Computed values

Crystal  Symmetry  System  Theory  Remark  Result  measured
orthorhombic Y₂Ni₃B₆ (yttrium nickel boride)  Cmmm, orthorhombic  (010) surface plane, thickness t = 4.3 Å  DFT-LDA  doubtful: it includes the strain energy of another functional's geometry  γ_surf 3.09 J/m2  -
Mo2C  P-31m  (10-10) surface, 4.5 Å film  HSE  -  calculated bandgap energy 0.00 eV  bulk Mo2C (hexagonal, L'3 type, P63/mmc): band gap 0 eV (a metal, no gap)